DFT results

We ran r2SCAN on Cd2WNbN4 (space group P-6m2) (at 10 GPa) and found that its volumetric strain is -3.925 %.
We ran LAK on trigonal Mo2WTaC4 (space group P3m1, trigonal) and found that its theoretical bandgap is 0.00 eV.
When tetragonal Sr4Sb2Se (space group I4/mmm, tetragonal) is calculated with HSE06, the conduction-band effective mass is 0.14 m_e.
When Ti4AlGaC2 (space group P-6m2) is calculated with PET-OMat-S (machine-learned potential), the mean atomic volume is 13.9 Å^3/atom.
We ran AM05 on cubic lead pyrotantalate (space group Fd-3m, cubic) (with the lattice vectors of Ca2Ta2O7) and found that its theoretical smallest direct gap is 1.567 eV.
When monoclinic ordered LiSr0.5Ca0.5MgSiN3 (space group C2, monoclinic) is calculated with r2SCAN, the conduction-band effective mass is 0.99 m_e.
When monoclinic Mo2V2O7 (space group C2/m, monoclinic) is calculated with r2SCAN, the mean bond length between the Mo site and its 5 nearest neighbours is 1.970 Å.
We ran SCAN on cubic gallium bismuthide (space group Pm-3m, cubic) and found that its mean atomic volume is 24.8 Å^3/atom.